DFT results

rev-vdW-DF2 run on LiCdAs (lithium cadmium arsenide) (No. 166) finished: volume = 21.9 Å³ per atom
HISS run on Pb2Fe2OS2F2 (I4/mmm), -3% biaxial strain in the (001) plane finished: volume = 16.2 Å³ per atom